When BaO₂Pb (P2₁/c, no. 14) is calculated with DFT (r2SCAN), the Pb–O nearest-neighbor distance is 2.22 Å and the Ba–O nearest-neighbor distance is 2.71 Å.
We ran DFT (r2SCAN) on CuF₆PbTl₂ (P-1, no. 2) and found that its net magnetization is 0.00 μB/atom.
When La2Au3ZnGa4 (P-4m2) is calculated with DFT (r2SCAN), the Au–Ga nearest-neighbor distance is 2.53 Å, the Zn–Ga nearest-neighbor distance is 2.60 Å and the La–Ga nearest-neighbor distance is 3.35 Å.
When Cu₃O₁₆P₄Sn (Pm, no. 6) is calculated with DFT (r2SCAN), the Bader volume averaged over Cu sites is 10.2 Å³, the Bader volume averaged over Sn sites is 10.3 Å³, the Bader volume averaged over P sites is 2.8 Å³ and the Bader volume averaged over O sites is 15.1 Å³.
When Au₂ScSn (Fm-3m, no. 225) is calculated with DFT (r2SCAN), the 11 component of the elastic stiffness tensor in Voigt notation is 108 GPa, the 12 component of the elastic stiffness tensor in Voigt notation is 108 GPa and the 44 component of the elastic stiffness tensor in Voigt notation is 38.3 GPa.
When CuNiTi₂ (P4/mmm, no. 123) is calculated with DFT (r2SCAN), the n(Ti 3d) per atom summed over filled states is 3.0, the mean energy of the filled titanium 3d states measured from the Fermi level is -1.94 eV, the n(Ni 3d) per atom summed over filled states is 8.8, the mean energy of the filled nickel 3d states measured from the Fermi level is -2.48 eV, the n(Cu 3d) per atom summed over filled states is 9.6 and the mean energy of the filled copper 3d states measured from the Fermi level is -3.50 eV.
We ran DFT (r2SCAN) on La8CoNiRu2 (P2/m) and found that its net magnetization is 0.00 μB/atom.
We ran DFT (r2SCAN) on CNSc₄ (P2/m, no. 10) and found that its perceptual lightness L* is 58, its redness (a*) is 2, its CIELAB yellow-blue coordinate b* is -2 and its chroma (C*ab) is 2.
When Ti5FeRu4 (P4/mmm) is calculated with DFT (r2SCAN), the 11 component of the elastic stiffness tensor in Voigt notation is 422 GPa, the 12 component of the elastic stiffness tensor in Voigt notation is 107 GPa, the 13 component of the elastic stiffness tensor in Voigt notation is 106 GPa, the 33 component of the elastic stiffness tensor in Voigt notation is 421 GPa, the 44 component of the elastic stiffness tensor in Voigt notation is 86.3 GPa and the 66 component of the elastic stiffness tensor in Voigt notation is 89.0 GPa.
When AuCdKS₂ (P2/c, no. 13) is calculated with r2SCAN+rVV10, the calculated band-gap energy is 2.35 eV.
When Br₆PbPuTl (P-31c, no. 163) is calculated with r2SCAN+U, the main component Vzz of the EFG tensor at Tl is 0.85 ×10²¹ V/m², the (Vxx − Vyy)/Vzz at the Tl site is 0.71, the main component Vzz of the EFG tensor at Pb is 2.78 ×10²¹ V/m², the (Vxx − Vyy)/Vzz at the Pb site is 0.14, the main component Vzz of the EFG tensor at Br is -12.1 ×10²¹ V/m² and the (Vxx − Vyy)/Vzz at the Br site is 0.22.
We ran hybrid DFT (HSE06) on O₁₂OsY₆ (R-3, no. 148) and found that its calculated smallest direct band-gap energy Eg,dir is 1.51 eV.
When Ca₂Ga₄MgZn₃ (P-4m2, no. 115) is calculated with DFT (r2SCAN), the perceptual lightness L* is 81, the redness (a*) is 1, the CIELAB yellow-blue coordinate b* is 1 and the chroma (C*ab) is 2.
When KGaSi (P-6m2) is calculated with r2SCAN shifted to the HSE06 gap, the real part of the refractive index at 589 nm with the electric field perpendicular to c is 3.29 and the refractive index nc at 589 nm is 2.46.
When CuPt (P-6m2, no. 187) is calculated with DFT (r2SCAN), the n(Pt 5d) per atom summed over filled states is 9.1, the mean energy of the filled platinum 5d states measured from the Fermi level is -3.48 eV, the n(Cu 3d) per atom summed over filled states is 9.8 and the mean energy of the filled copper 3d states measured from the Fermi level is -2.28 eV.
We ran DFT (r2SCAN) on Mg₆PdSn₂ (P-62m, no. 189) and found that its main component Vzz of the EFG tensor at Pd is 3.53 ×10²¹ V/m², its (Vxx − Vyy)/Vzz at the Pd site is 0.00, its size of the Pd NMR quadrupolar coupling CQ is 56.3 MHz, its Pd NQR frequency ν_NQR (highest line) is 16.9 MHz, its main component Vzz of the EFG tensor at Sn is 21.5 ×10²¹ V/m² and its (Vxx − Vyy)/Vzz at the Sn site is 0.00.